β-Ga2O3, H_i-Li_Ga, 4-coordinate Ga site, mean Ga–O bond length 1.84 Å, spin-only moments 2 μB (charge +1) and 1 μB (charge 0) by HISS + one-dimensional multiphonon theory with HSE06 coupling (remark: the host also self-traps holes; from an extrapolated curve; such values missed their lab check badly, and real capture can be far faster) → direct multiphonon capture cross-section at 300 K (hole capture at charge 0) 2.6e-15 cm²
cyclo[C(CH3)(SiCl)CHCHCHCH] adsorbed on Si-terminated HfSi(210) (axes b < c < a) by rev-vdW-DF2 (remark: some starts fell apart, so it may be short-lived) → shortest bond from adsorbate Si to surface Si 2.34 Å, shortest bond from adsorbate Si to surface Hf 2.59 Å, shortest bond from adsorbate Cl to surface Hf 2.58 Å, shortest bond from adsorbate C to surface Hf 2.77 Å, longest C-C bond length within the adsorbate 1.53 Å, C-Si bond length within the adsorbate 1.98 Å
Ru at the coincidence boundary between Mo (110) and 3C-SiC (111) terminated by Si, substituting on the most open Mo site, one solute atom per 0.84 nm², matched at 6:5 surface cells, rotated by 19.5°, SiC strained by 2.3% and 0.2% by r2SCAN (remark: not checked against measurements; an idealized interface, with no sites tried inside the SiC) → segregation energy from a substitutional site in bulk Mo (negative if bound) -0.69 eV
amorphous InZnO_x (In/Zn = 1/3), Zn atom (neighbours O at 1.81, 1.90 and 1.92 Å; nearest metal Zn at 2.76 Å; 2.36 Å from the defect) at an O vacancy (charge +2; the missing O was bonded to 1 In and 3 Zn; nearest metals Zn at 2.4 Å, In at 2.4 Å, Zn at 2.5 Å, Zn at 2.7 Å and Zn at 2.9 Å) by r2SCAN (remark: such values missed their lab check; a learned potential made the glass) → quadrupole coupling C_Q of ⁶⁷Zn 57.8 MHz, field-gradient asymmetry η 0.46
sinoite (Si2N2O), F_O-Al_Si, charge -1, spin 1/2, about C1 symmetry, nucleus: N with 2 Si at 1.69 to 1.70 Å and 1 Al at 1.87 Å, 3.72 Å from the atom with the most spin by r²SCAN on HSE06 geometries (remark: this charge is never the stable one; in a test radical the isotropic part was over 25% off the all-electron value) → isotropic ¹⁴N hyperfine coupling a 19.4 MHz, axial ¹⁴N hyperfine coupling b (A∥ = a + 2b) 1.66 MHz
4H-SiC(000-1) terminated by one H per top-layer C atom, after adsorption of 6.1 O nm⁻², reaction 1/2 O2(g) → O(surface), 0.98 nm^2 surface supercell by rev-vdW-DF2//r²SCAN+rVV10 (remark: r2SCAN+rVV10 missed its lab check on metals; a rebuilt layer, which a real surface needn't reach; on the hexagonally stacked one of this polytype's two terraces; this coverage is unstable against its neighbours, or a lower structure was missed) → mean reaction energy (from zero up to this coverage) -2.35 eV, mean reaction energy (from 2.0 per nm² up to this coverage) -2.46 eV
wurtzite GaN [P63mc], Mn on Ga's site next to a vacancy of N, net spin 3 μB at charge +2 and 4 μB at charge +1 by DD-r²SCAN (remark: from an extrapolated curve; such barriers missed their lab check, and real ones can be far lower) → classical capture barrier from the configuration-coordinate curves (electron capture at charge +2) 1.50 eV, classical capture barrier from the configuration-coordinate curves (hole capture at charge +1) 0.01 eV
β-Si3N4 [P63/m], C on Si's site next to a vacancy of N, on the N site with 3 Si neighbours at a mean 1.73 Å, net spin 0 μB at charge +3 and 1 μB at charge +2 by HISS (remark: one charge is never the lowest (negative U); such values missed their lab check) → vertical emission energy if radiative (electron capture at charge +3) 2.92 eV, vertical photoionization energy (hole release from charge +3) 3.70 eV